First-principles data

Calculations on the vanadium molybdenum cobalt silicide VMoCo₂Si₂ (P4̄m2, #115) with PET-OMat-S (machine-learned potential) yield an excess enthalpy over a mechanical mixture of F4̄3m VCoSi and F4̄3m MoCoSi of -30.49 meV/atom.